First-principles data

| Formula | Space group | System | measured | Theory | Remark | Result |
|---|---|---|---|---|---|---|
| SiSn | P3m1 | neutral Sn vacancy (site 1 of 3), 24-atom cell, Si-rich | - | revPBE | doubtful: it includes the strain energy of another functional's geometry | defect formation energy 1.61 eV |
| GaSb | - | (110) film, about 9 Å thick, with P for the outermost Sb | - | revPBE | - | electron affinity 4.32 eV |
| BiSbSeTe2 | No. 6 | two-dimensional (2D) nanosheet, 1 monolayer | - | r2SCAN+D3(BJ) | doubtful: it includes the strain energy of another functional's geometry | enthalpy of formation -0.17 eV/atom |
| Ge7Si | No. 12 | antimony on the germanium site (site 3 of 5), 3.57% Sb-doped | - | DFT-PBEsol | - | calculated E_gap (HOMO-LUMO) 0.000 eV |
| Rb2SnBr2Cl4 | I4/mmm | - | - | DFT-PBEsol | - | static εr 8.7 |
| Li4TeSeO8 | Amm2 | - | - | DFT-PBEsol | - | alloy formation enthalpy from the Cmcm parent compounds Li2SeO4 and Li2TeO4 6.568 meV/atom |
| InS | No. 58 | tin on the indium site, substituted fraction x = 1/16 | undoped InS (β, orthorhombic, Pnnm): band gap 2.07 eV (indirect) | DFT-r2SCAN | - | calculated largest eigenvalue gap in the neighborhood of the Fermi level 0.994 eV; calculated E_gap (HOMO-LUMO) 0.000 eV |
| MnP | No. 62 | (001)-oriented surface, 11.6 Å thick film | - | DFT-PBEsol | doubtful | average nearest-neighbor distance ⟨dNN⟩ 2.234 Å; height difference between the highest and lowest nuclei in the film 10.84 Å; separation of the closest pair of atoms 2.221 Å |
| KLaTi2O6 | No. 121 | (100)-oriented surface, 11.1 Å thick film | - | PBEsol+U | doubtful: it includes the strain energy of another functional's geometry | γ_surf 0.99 J/m^2 |
| KYC4 | C2/m | Hf substituting for Y, 1 in 6 | - | RPBE | doubtful: it includes the strain energy of another functional's geometry | substitution energy E_sub 1.32 eV |
| orthorhombic MgGeN2 | - | (100)-oriented surface, 11.1 Å thick film | - | DFT (LDA) | - | VBM depth below vacuum 4.93 eV |
| HfZrTi2O8 | No. 119 | (100)-oriented surface, 10.2 Å thick film | - | DFT-PBE | - | γ_surf 0.64 J/m^2 |
| KRbSn2O3 | No. 166 | antimony on the tin site, substituted fraction x = 1/8 | - | DFT-PBEsol | - | substitution energy E_sub 1.28 eV |
| SnMgTiTe4 | - | neutral Sn-on-Mg antisite in a sheet, 28-atom cell | - | DFT-r2SCAN | - | D(E) averaged from about 0.4 eV below to about 0.4 eV above EF 0.453 states/eV per atom; spin polarisation near the Fermi level 46.77 %; total spin magnetic moment of the cell 2.778 Bohr magnetons; maximum site-projected spin moment 0.596 Bohr magnetons |
| TaW | - | (100) slab, around 11 angstroms thick, outermost tungsten swapped out for niobium | - | rev-vdW-DF2 | - | D(E) averaged from about 0.2 eV below to about 0.2 eV above EF 1.153 states/eV per atom |
| 1T-PtSe2 | - | two-dimensional (2D) nanosheet, 1 monolayer | - | rev-vdW-DF2 | - | electron affinity 4.48 eV |
| Mg3H2Cl4 | No. 139 | - | - | DFT-PBEsol | - | elastic stiffness constant C13 5.58 GPa; elastic stiffness constant C33 68.05 GPa; elastic stiffness constant C44 8.73 GPa; ν_VRH 0.262; aggregate compressional wave velocity VP 5.014 km/s; polycrystalline shear wave velocity 2.846 km/s |
| Ca2AgGe | Amm2 | - | - | DFT-PBEsol | - | enthalpy of formation -0.45 eV/atom |
| gamma TiAl | - | neutral titanium vacancy, simulation box of 32 atoms | - | DFT-PBE | - | D(E) averaged from about 0.4 eV below to about 0.4 eV above EF 0.915 states/eV per atom |
| MgAl2Si2 | No. 164 | - | - | PET-OMat-S (machine-learned potential) | - | mean atomic volume 19.2 Å³/atom |
| InGaS2 | No. 164 | two-dimensional (2D) nanosheet, 1 monolayer | - | PBE+D3(BJ) | - | electron effective mass 0.22 m₀ |
| dhcp Co | - | (0001)-oriented surface, 13.9 Å thick film | - | DFT (LDA) | - | D(E) averaged from about 0.2 eV below to about 0.2 eV above EF 0.906 states/eV per atom; spin polarisation near the Fermi level -59.77 %; maximum site-projected spin moment 1.672 Bohr magnetons |
| MnZnO3 | No. 155 | praseodymium on the manganese site, substituted fraction x = 1/8 | - | DFT-r2SCAN | - | calculated largest eigenvalue gap in the neighborhood of the Fermi level 1.433 eV; calculated E_gap (HOMO-LUMO) 1.433 eV |
| NbW | Cmme | (010) surface, 6.9 Å film | - | DFT-PBEsol | - | WF 4.77 eV |
| RbFeCl3 | P63/mmc | - | - | DFT-r2SCAN | - | mean atomic volume 25.8 Å³/atom |
| PbSnO2 | No. 99 | - | - | PBE0@PBE | - | calculated Eg^dir 3.151 eV |
| LaCu2Ge2 | No. 139 | - | - | DFT-r2SCAN | - | D(E) averaged from about 0.2 eV below to about 0.2 eV above EF 0.266 states/eV per atom |
| Pb4S3Se | No. 166 | neutral selenium antisite on the sulfur site (site 1 of 2), relative to the pure elements, supercell of 32 atoms | - | DFT-r2SCAN | doubtful: it includes the strain energy of another functional's geometry | defect formation energy 0.10 eV |
| NaTl | No. 221 | (110)-oriented surface, 13.6 Å thick film | - | MACE-MPA-0 (machine-learned potential) | - | γ_surf 0.28 J/m^2 |
| TaGe2 | - | (0001) slab, around 9 angstroms thick, outermost germanium swapped out for arsenic | - | DFT-PBEsol | - | D(E) averaged from about 0.2 eV below to about 0.2 eV above EF 0.421 states/eV per atom |
| AuIn2 | - | (111) slab, around 11 angstroms thick, outermost indium swapped out for tin | - | DFT-PBE | - | calculated energy gap 0.00 eV |
| Hf2ZrTiSi4 | No. 6 | bismuth on the silicon site (site 1 of 4), substituted fraction x = 1/16 | - | DFT-PBE | - | substitution energy E_sub 3.42 eV |